DFT results

| crystal | symmetry | method | remark | mixing enthalpy with respect to P21/m HfSe3 and P21/m ZrSe3 [meV per atom] |
|---|---|---|---|---|
| ordered Hf0.5Zr0.5Se3 | P-1 | PET-MAD-S 1.6 (machine-learned potential) | doubtful: it includes the strain energy of another functional's geometry | -2.275 |